DFT results

optB88-vdW on rev-vdW-DF2 geometries predicts that an ordered monolayer of the thiol C11H25NS (R-SH → RS* + ½ H2, R = 11-aminoundecyl) on bare RuAl(110) (3.99 molecules per nm², 1 per cell) (remark: this kind of calculation missed its lab check; r2SCAN+rVV10's magnetism here may be an artefact; such changes were mostly too negative; noisy by about 0.05 eV) has a WF shift vs. uncoated substrate of -0.40 eV.
rev-vdW-DF2 predicts that an ordered monolayer of the carboxylic acid C7H6O2 (R-COOH → RCOO* + H*, R = phenyl, H* on a surface anion) on bare MgO(100) (3.79 molecules per nm², 2 per cell) (remark: this kind of calculation missed its lab check; such changes were mostly too negative) has a coating-induced work function change Δφ from the vacuum level shift under flat-band conditions of 0.31 eV.
BEEF-vdW on rev-vdW-DF2 geometries predicts that an ordered monolayer of the carboxylic acid C12H25NO2 (R-COOH → RCOO* + H*, R = 11-aminoundecyl, H* on a surface anion) on clean (001) surface of monoclinic HfO2 (2.53 molecules per nm², 2 per cell) (remark: this kind of calculation missed its lab check; such changes were mostly too negative; the surface may rebuild to a lower form; includes a rearrangement of the surface) has a coating-induced work function change Δφ from the vacuum level shift under flat-band conditions of -1.38 eV.
optB88-vdW on rev-vdW-DF2 geometries gives an ordered monolayer of the amine C12H27N (R-NH2 → RNH2*, R = dodecyl) on clean Ag(111) (4.63 molecules per nm², 1 per cell) (remark: this kind of calculation missed its lab check; such changes were mostly too negative; noisy by about 0.05 eV) a WF shift vs. uncoated substrate of -2.49 eV.
BEEF-vdW on rev-vdW-DF2 geometries predicts that an ordered monolayer of the sulfonic acid C6H6O3S (R-SO3H → RSO3* + H*, R = phenyl, H* on a surface anion) on adsorbate-free wurtzite-structure ZnO(10-10) (2.98 molecules per nm², 1 per cell) (remark: this kind of calculation missed its lab check; such changes were mostly too negative) has a coating-induced work function change Δφ from the vacuum level shift under flat-band conditions of -0.63 eV.
rev-vdW-DF2 gives an ordered monolayer of the aminosilane C10H12F5NSi (O-H* + R-SiMe2(NMe2) → O-SiMe2R* + HNMe2, R = pentafluorophenyl) on α-quartz SiO2(0001) with 9.7 geminal silanols per nm² (2.44 molecules per nm², 2 per cell) (remark: this kind of calculation missed its lab check; such changes were mostly too negative) a coating-induced work function change Δφ from the vacuum level shift under flat-band conditions of -0.10 eV.
r2SCAN+rVV10 on rev-vdW-DF2 geometries gives an ordered monolayer of the carboxylic acid C13H10O2 (R-COOH → RCOO* + ½ H2, R = biphenyl-4-yl) on pristine (110) face of NiAl (4.33 molecules per nm², 2 per cell) (remark: this kind of calculation missed its lab check; such changes were mostly too negative) a WF shift vs. uncoated substrate of -2.25 eV.
rev-vdW-DF2 gives an ordered monolayer of the phosphonic acid C8H19O3P (R-PO(OH)2 → RPO3H* + H*, R = octyl, H* on a surface anion) on bare tetragonal SrTiO3(001), SrO-ended (3.3 molecules per nm², 1 per cell) (remark: this kind of calculation missed its lab check; such changes were mostly too negative) a coating-induced work function change Δφ from the vacuum level shift under flat-band conditions of 1.91 eV.
optB88-vdW on rev-vdW-DF2 geometries gives an ordered monolayer of the phosphonic acid C7H9O3P (R-PO(OH)2 → RPO3H* + ½ H2, R = benzyl) on pristine (100) face of TiN (3.2 molecules per nm², 2 per cell) (remark: this kind of calculation missed its lab check; such changes were mostly too negative; noisy by about 0.05 eV) a WF shift vs. uncoated substrate of 0.50 eV.
rev-vdW-DF2 gives an ordered monolayer of the carboxylic acid C5H10O2 (R-COOH → RCOO* + H*, R = butyl, H* on a surface anion) on clean hexagonal La2O3(0001) (2.99 molecules per nm², 2 per cell) (remark: this kind of calculation missed its lab check; such changes were mostly too negative; includes a rearrangement of the surface) a coating-induced work function change Δφ from the vacuum level shift under flat-band conditions of -0.91 eV.
optB88-vdW on rev-vdW-DF2 geometries gives an ordered monolayer of the sulfonic acid C6H6O3S (R-SO3H → RSO3* + ½ H2, R = phenyl) on clean Pt(111) (4.28 molecules per nm², 2 per cell) (remark: this kind of calculation missed its lab check; such changes were mostly too negative; noisy by about 0.05 eV; includes a rearrangement of the surface) a WF shift vs. uncoated substrate of -2.80 eV.
BEEF-vdW on rev-vdW-DF2 geometries predicts that an ordered monolayer of the phosphonic acid C12H11O3P (R-PO(OH)2 → RPO3H* + H*, R = biphenyl-4-yl, H* on a surface anion) on bare monoclinic ZrO2(-111) (2.25 molecules per nm², 1 per cell) (remark: this kind of calculation missed its lab check; such changes were mostly too negative; protons moved, so the layer isn't quite the equation's product) has a coating-induced work function change Δφ from the vacuum level shift under flat-band conditions of -1.16 eV.